Computed values

a free-standing (101) film of 3 cation layers cut from tetragonal (P42/nmc) HfO2, indexed on a 3.6 × 3.6 × 5.2 Å cell, with 4 H2O taken up on each face per 45 Å² cell / LDA on r2SCAN+rVV10 geometries (remark: not checked against measurements; it may have no barrier to the lower form; sensitive to the arrangement of H; only metastable) / size of the vacuum-level shift from one face to the other: 0.00 eV